Crystal & Space group & Theory & Result \\
\hline
AlPS4 & I-4 & rev-vdW-DF2 & K$_{0}$ 29 GPa \\
Sn$_{3}$CGe$_{2}$ & #119 & r²SCAN & crystal density 5.905 g/cc; average nearest-neighbor distance 2.463 Å; length of lattice vector a 4.070 Å; c lattice constant 17.43 Å; first-shell ⟨d⟩ at the Sn site 2.463 Å \\